{"compound": "(110) TiC surface", "space_group": "Fm-3m", "system": "15.3 Å thick slab, relaxed (1×1) surface cell, cleaved between planes 1.53 Å apart, both surfaces terminated by Ti and C, Ti atom 0.13 Å below the topmost atom", "method": "r2SCAN", "outward displacement from the ideal bulk position [Å]": -0.14, "lateral displacement relative to the bulk-terminated position [Å]": 0.00, "Bader charge [e]": 1.66, "shortest Ti-C interatomic distance [Å]": 2.025}
{"compound": "Al", "space_group": "Fm-3m", "system": "open [11-2] step on the (111) surface, vicinal (354), 11.4 Å terraces, step height 1 ML, no reconstruction, Al site with CN = 11 for r_cut = 3.41 Å", "method": "PBEsol", "displacement Δz from the ideal bulk site along the outward normal of the vicinal surface [Å]": 0.06, "average relative bond-length change Δd/d_bulk [%]": 0.5}
{"compound": "Rh", "space_group": "Fm-3m", "system": "open step along [11-2] on the (111) surface, unreconstructed, one layer high, from the vicinal (465) surface with terraces 13.3 Å wide, for the Rh atom with 6 neighbours within 3.20 Å", "method": "PBEsol", "displacement Δz from the ideal bulk site along the outward normal of the vicinal surface [Å]": -0.14, "average relative bond-length change Δd/d_bulk [%]": -2.7, "occupied d-band center relative to the Fermi level [eV]": -2.21}
{"compound": "RuAl", "space_group": "Pm-3m", "system": "step along [001] on the (110) surface, unreconstructed, one layer high, from the vicinal (320) surface with terraces 10.5 Å wide, lowest-energy edge termination in PBEsol at midway chemical potentials, whose least coordinated atom is Al with 8 neighbours, with 0.5 more Al atoms per period than the crystal and its terraces would have, for the Ru atom with 13 neighbours within 3.09 Å", "method": "PBEsol", "displacement Δz from the ideal bulk site along the outward normal of the vicinal surface [Å]": 0.06, "average relative bond-length change Δd/d_bulk [%]": 0.2, "occupied d-band center relative to the Fermi level [eV]": -2.24}